First-principles data

Calculations on a H–C defect pair (H_i–C_O) in HfZrO4 (Pc) (polar orthorhombic phase, Hf and Zr in alternate (001) planes, charge -3, at a 4-fold site of O, C1 symmetry, local vibrational mode: the 2nd highest of 4) with RPBE at r²SCAN's lattice (remark: the structure may be metastable in r2SCAN) yield a harmonic vibrational wavenumber of 1252 cm-1.